DFT results

| crystal | space group | case | theory | remark | ΔH_f [eV atom⁻¹] | lab value |
|---|---|---|---|---|---|---|
| In4CuO7 | C2/m | - | LDA | doubtful: it includes the strain energy of another functional's geometry | -1.46 | - |
| Hf2ZrO | Cc | - | r2SCAN | - | -1.48 | - |
| RbVP2O8 | C2/m | - | PBEsol | - | -2.33 | - |
| Hf3TaFe4 | P4/mmm | - | r2SCAN | - | -0.10 | - |
| YGe2 | Cmcm | - | SCAN | doubtful: it includes the strain energy of another functional's geometry | -0.69 | - |
| PbCdTe2 | Amm2 | - | HSE06 | doubtful: it includes the strain energy of another functional's geometry | -0.31 | - |
| AgZrPd2 | P63/mmc | - | HSE06 | - | -0.51 | - |
| AgCuF3 | Pm-3m | - | LDA | - | -1.54 | - |
| Ni3Te4 | R-3m | - | LDA | doubtful: it includes the strain energy of another functional's geometry | -0.16 | - |
| Li2PbGeS3Se | Cmm2 | Cm order with 44% unlike pairs | r2SCAN | - | -0.94 | - |
| BaSrTaNbO6 | F-43m | - | LDA | - | -3.32 | - |
| BaSn | R-3m | - | mBEEF | - | -0.36 | - |
| C10H8I2N2Pd | C2/c | - | r2SCAN+rVV10 | - | -0.10 | - |
| TiCo6Al6 | Immm | - | PBEsol | - | -0.39 | - |
| NbPt5Pd2 | I4/mmm | - | r2SCAN | - | -0.43 | - |
| carbon dioxide | Cmce | - | RPA@r2SCAN | - | -1.37 | - |
| silver indium telluride | Pca21 | - | rVV10 | doubtful: it includes the strain energy of another functional's geometry | -0.14 | AgInTe2 (I-42d): formation enthalpy -123 kJ/mol |
| Pt6Mn5Cu | C2/m | - | PBEsol | not the ground state | -0.14 | - |
| MgCd3Po4 | P-43m | - | LAK | doubtful: it includes the strain energy of another functional's geometry | -0.48 | - |
| VIrCoNi | Pmmm | - | MACE-MPA-0 (machine-learned potential) | - | -0.31 | - |
| AgCo3Al4 | P4/mmm | - | MS-B86bl | - | -0.50 | - |
| Ba3HfZr2Sb6 | C2/m | - | BEEF-vdW | - | -0.76 | - |
| Zr3S2Te2Se2 | P1 | P1 order with 53% unlike pairs | rev-vdW-DF2 | - | -1.31 | - |
| TaNTe | P4/nmm | - | r2SCAN+D3(BJ) | - | -0.76 | - |